DFT results

Formula & Symmetry & Case & Theory & Remark & Mass-weighted displacement ΔQ between charge states 0 and -1 [amu^½ Å] & max. atomic displacement, 0/-1 [angstrom] \\
\hline
hafnium(IV) oxide (HfO2) & Pca2_1 & H(i), total spin moment of 1 μB in the 0 charge state and 0 μB in the -1 charge state, with a metastable structure in the 0 charge state & r2SCAN & one charge is never the lowest (negative U) & 4.62 & 0.46 \\